Computed values

Within mBJ, cubic calcium fluoride CaF2 (Fm-3m) (+1% uniaxial strain along [111], other dimensions held) is found to have a conduction-band effective mass of 3.34 m₀.
triclinic barium copper cadmium telluride Ba2Cu2Cd2Te5 (P1) (at 0.5 GPa) was studied in DFT (PBEsol), where its V/N equals 29.9 Å³ per atom.